Computed values

| formula | system | theory | remark | result |
|---|---|---|---|---|
| fluorinated monoclinic ZrO2(-111), with 18.0 F per nm² | ligand transfer F* + SiCl4 → Cl* + SiFCl3, which hands Cl to a top Zr atom (originally bonded to 5 F and 3 O), 1.33 nm² cell | RPBE//r2SCAN+rVV10 | r2SCAN+rVV10 missed its lab check on barriers; a higher saddle may lie on the way; includes a rearrangement after desorption; the starting site has a lower form; the surface is metastable, as it has a lower form; this method's largest rise lies between other states | maximum energy climb along the path through desorption, from any state to a later one 2.36 eV |
| the reaction Mo(NH2)F6* → Mo(NH)F6* + H* on Mo/N-terminated β-Mo2N(001) | - | harmonic transition-state theory on rev-vdW-DF2 | this method missed its lab check on barriers | log10 k_fwd (s⁻¹) at 200 °C 1.9; log10 k_fwd (s⁻¹) at 300 °C 3.9; log10 k_fwd (s⁻¹) at 400 °C 5.3; log10 of the reverse reaction rate per site in s⁻¹ at unit coverages and 300 °C 4.7 |
| cyclo[C(CH3)CH2CH2CHCH]* on Ru(0001) | - | r2SCAN+rVV10//rev-vdW-DF2 | the same calculation in rev-vdW-DF2 missed its lab check | formation energy w.r.t. CH4(g) + H2(g) 4.31 eV |
| hydroxylated monoclinic HfO2(-111), with 2.3 terminal OH and 2.3 bridging OH per nm² | surface O atom (bonded to 3 Hf, and to Si of the adsorbate; 1.0 Å below the adsorbate-free surface's top heavy atom) beside intact adsorbed SiH2(NHtBu)2, coverage 0.76 per nm² | PBEsol ΔSCF on r2SCAN+rVV10 geometries | its lab check passed, but had no case like this | O 1s core-electron binding energy (CEBE) from the adsorbate-free substrate's vacuum level on a scale anchored to one measured line 536.09 eV; O 1s binding energy shift relative to the substrate peak 0.75 eV |
| In-Ga-Zn oxide (amorphous, 1:3:6 metal atomic ratio) | mean spectrum of 8 random O atoms, pristine, quenched model 4, 1 eV broadening, energies calibrated against the measured ZnO peak | r2SCAN with half a core hole | not checked against measurements; a learned potential made the glass | cross-section at the top of the only O K-edge NEXAFS peak 1.07 Mb |
| gas-phase WO2Cl fragmenting into WOCl and atomic oxygen | - | B2GP-PLYP-D3(BJ)//ωB97X-D3(BJ) | not checked against measurements | bond dissociation energy D_0 7.31 eV |
| Be–Al pair (neutral atoms, isolated) | lowest electronic state found, relative to the separated-atom limit | scalar-relativistic LDA | not checked against measurements | interaction energy at a separation of 0.6 Å 105.9 eV; interaction energy at a separation of 0.7 Å 65.63 eV; interaction energy at a separation of 0.8 Å 42.95 eV; interaction energy at a separation of 0.9 Å 29.69 eV; interaction energy at a separation of 1 Å 21.40 eV; interaction energy at a separation of 1.1 Å 15.65 eV |
| hydrogenated amorphous silicon, with 10% H (modelled as H12Si108) | one Ar atom, at one cell's bottleneck, in a ring of 11 Si atoms, centred 0.77 Å from the nearest atom of the undisturbed glass, closest contact Ar to H 2.27 Å, at the transition state | r2SCAN+rVV10 | a learned potential made the glass | net Bader charge of the argon atom -0.08 e; maximum displacement d_max of any glass atom 1.54 angstrom; host strain energy 1.49 eV |
| amorphous In-Ga-Zn oxide (In:Ga:Zn = 5:1:6) | H atom (neighbours Zn at 1.65 Å (which has 3 O), In at 1.88 Å (5 O); nearest O at 2.44 and 2.66 Å) at an O vacancy holding one H (charge 0; as H on metal; the missing O was bonded to 1 In and 3 Zn; nearest metals Zn at 1.9 Å, Zn at 2.0 Å, In at 2.2 Å, Zn at 2.2 Å and Zn at 3.1 Å) | LAK on r2SCAN geometries | not checked against measurements; a learned potential made the glass; it may ionize in a larger cell; this form is never the stable one in HSE06 | isotropic hyperfine constant A_iso of ¹H 24.5 MHz; principal value of A(¹H) with the smallest magnitude 22.5 MHz; ¹H hyperfine interaction along the principal axis of second-strongest coupling 23.1 MHz; largest-magnitude eigenvalue of the ¹H hyperfine matrix 27.9 MHz |
| amorphous-phase InGaZnO4 | O atom (bonded to 1 In, 1 Ga and 1 Zn; 3.21 Å from the defect) at interstitial H (charge -1; as H on metal; nearest metals In at 1.9 Å, In at 2.0 Å, Ga at 3.2 Å, Ga at 3.3 Å and Ga at 3.4 Å) | LAK on r2SCAN geometries | such values missed their lab check; a learned potential made the glass; usually not the lowest form at this charge; includes a lasting rearrangement of the glass | electric quadrupole coupling constant C_Q of the O-17 nucleus 4.81 MHz |
| (22-41) twinning boundary in the WC-type phase of MoP | - | r²SCAN | not checked against measurements | grain boundary formation energy 1.886 J m⁻²; interface excess volume per area 0.34 angstrom |
| antipolar orthorhombic (Pbca) Hf0.5Zr0.5O2 with La on 6.25% of the cation sites and Ta on 6.25% of the cation sites | stress-free, one quasi-random Hf14Zr14La2Ta2O64 cell | HSE06 on r2SCAN+rVV10 geometries | not checked against measurements | energy relative to the polar orthorhombic Pca2_1 phase -9.6 meV per formula unit |